Computed values

Within LDA, Sb2Se2Te in R-3m (-3% uniaxial deformation along [0001]) is found to have an E(ε) − E(0) of 3.647 meV per atom and a uniaxial stress (+ tensile, − compressive) of -1.421 GPa.
Within HSE06, HfCuGe in P6_3/mmc is found to have a near-Fermi-level density of states (DOS, window half-width ≈ 0.2 eV) of 0.283 states/eV per atom.
Sc3Pd2Al3Si in P-62m was studied in PBEsol, where its formation energy equals -0.76 eV/atom.
orthorhombic perovskite YInO3 ((010) plane strained biaxially by -0.8%) was studied in PBEsol, where its E(ε) − E(0) equals 1.223 meV per atom and its average in-plane normal stress (+ tensile, − compressive) equals -1.911 GPa.
Th2N2Se in P-3m1 (+2% uniaxial deformation along [1-100]) was studied in AK13, where its calculated lowest direct bandgap equals 2.540 eV.
Within r2SCAN, HfNi2Si2 in I4/mmm is found to have a phonon-induced electrical resistivity parallel to the basal plane at 300 K of 15.54 μΩ cm, a phonon contribution to the c-axis resistivity at 300 K of 8.368 μΩ cm, an electron-phonon mass enhancement parameter λ of 0.303 and an electronic MFP λ_e (T = 300 K) of 8.799 nm.
Within r²SCAN+rVV10, MoSe3 in Pnma (remark: without LO-TO splitting) is found to have a highest-frequency Γ mode without LO–TO splitting of 373 cm-1.
Sr3Ga3Ge2SbO14 in P321 ((0001) plane strained biaxially by +3%) was studied in r2SCAN, where its a-axis lattice constant equals 8.632 Å, its cell length c equals 5.012 Å, its mass density equals 4.945 g/cc, its ⟨d_NN⟩ equals 1.899 Å, its d_min(Ga–first shell) equals 1.835 Å and its maximum first-shell bond length around gallium equals 1.882 Å.
Within OFR2, ordered InI0.5Br0.5 in C2/m (remark: doubtful: it includes the strain energy of another functional's geometry) is found to have a formation energy of -0.66 eV/atom.
Sr2AuP in Fm-3m was studied in PBEsol, where its mean atomic volume equals 25.5 Å³/atom.
Within AM05, YIrCoSi2 in I-4m2 is found to have a formation energy of -1.02 eV/atom.
Within TM, Li2InAlSe4 in I-4 is found to have an electron band mass of 0.28 m_0.